First-principles data

53In2O3-20.9Ga2O3-26.1SnO2 glass (mol%) by r2SCAN with HSE06's shift (remark: a learned potential made the glass) → refractive index at 633 nm 2.058